Computed values

Crystal  Symmetry  Theory  Result
CH5O3P  P21/c  r2SCAN+rVV10  energy spacing of the two uppermost valence bands 0.00 eV
NiCu4  R-3m  r²SCAN  distance between the nearest nickel and copper atoms 2.49 angstrom; distance between nearest copper atoms 2.51 angstrom